First-principles data

r2SCAN+rVV10 predicts that C12H8N4O9 in P-1 has a dNN(H–O) of 1.02 angstrom, a dNN(H–N) of 1.03 angstrom, a dNN(C–H) of 1.08 angstrom, a dNN(C–O) of 1.22 angstrom, a dNN(O–N) of 1.23 angstrom and a smallest carbon–carbon separation d_min of 1.37 angstrom.
r2SCAN gives In2SnTeO8 in Cmmm, #65 a dNN(Te–O) of 1.92 angstrom, a dNN(Sn–O) of 1.98 angstrom and a dNN(In–O) of 2.10 angstrom.
r2SCAN+rVV10 predicts that Ba4AsSe3 in Pm-3m, #221 has a dNN(Ba–As) of 3.31 angstrom and a dNN(Ba–Se) of 3.31 angstrom.
r2SCAN predicts that SrCa2Si3O9 in P-1, #2 has a dNN(Si–O) of 1.59 angstrom, a dNN(Ca–O) of 2.31 angstrom and a dNN(Sr–O) of 2.42 angstrom.
r2SCAN+rVV10 predicts that Tl2CuNpCl8 in P2/m has a dNN(Cu–Cl) of 2.19 angstrom, a dNN(Np–Cl) of 2.60 angstrom and a dNN(Tl–Cl) of 3.08 angstrom.
r2SCAN gives Sc3Se2 in R-3m a dNN(Sc–Se) of 2.70 angstrom.
r2SCAN gives La4Zn2S in C2/m a smallest zinc–zinc separation d_min of 2.76 angstrom and a dNN(La–S) of 2.88 angstrom.
r2SCAN gives BaPd2SnS4 in I-42m, #121 a dNN(Pd–S) of 2.46 angstrom, a dNN(Sn–S) of 2.47 angstrom and a dNN(Ba–S) of 3.19 angstrom.
r2SCAN gives Y2Ga12Al in P4/nbm, #125 a smallest gallium–gallium separation d_min of 2.44 angstrom, a dNN(Ga–Al) of 2.71 angstrom and a dNN(Y–Ga) of 3.05 angstrom.
r2SCAN predicts that CsRbCdH4 in Cmcm, #63 has a dNN(Cd–H) of 1.82 angstrom, a dNN(Cs–H) of 2.95 angstrom and a dNN(Rb–H) of 3.01 angstrom.
r2SCAN gives Y2MnNi9 in P4/mmm, #123 a dNN(Mn–Ni) of 2.49 angstrom, a smallest nickel–nickel separation d_min of 2.49 angstrom and a dNN(Y–Ni) of 2.66 angstrom.
r2SCAN gives ScPdP in Pnma, #62 a dNN(Pd–P) of 2.44 angstrom and a dNN(Sc–P) of 2.68 angstrom.